First-principles data

Crystal; Symmetry; Case; Functional; Work function [eV]
Pr2Pd2In; No. 127; (100) surface, terminated by a half layer of In, with Pd beneath; DFT (r2SCAN); 3.7